Σ7 (321)[-111] symmetric tilt grain boundary in fcc Cu, uniaxial tensile strain along the GB normal, no Poisson contraction, 0 K, 50-site bicrystal, narrowest width 4.4 Å, GB separation 12 Å, cutoff energy 450 eV
functional: RPBE
remark: not checked against measurements; usually a few % past an instability
ideal tensile strength (maximum normal stress): 12.2 GPa

O vacancy close to the interface of a HfO2/SiO2 gate stack on Si0.75Ge0.25(001) biaxially strained to match Si, 2.6 Å into the amorphous SiO2 from interface 1, the upper (001) face of Si0.75Ge0.25 against SiO2, total charge 0, reaction: among the atoms of Si-Si + a free H atom, a step that breaks Si-H and forms Si-Si and Si-H
functional: LC-ωPBE
remark: one path at one site in one model; not checked against measurements
energy of the final state relative to the neutral site alone and an isolated H atom: -2.68 eV